According to r2SCAN+U, Ba4Mn3O10 (Cmce, no. 64) has a net magnetic moment μ of 0.00 Bohr magnetons per atom. According to r2SCAN with HSE06 band edges, B_Al in AlN (aluminum nitride) (in the growth that favours it most) has a ΔH_f (E_F = E_VBM + E_g/2) of 2.06 eV.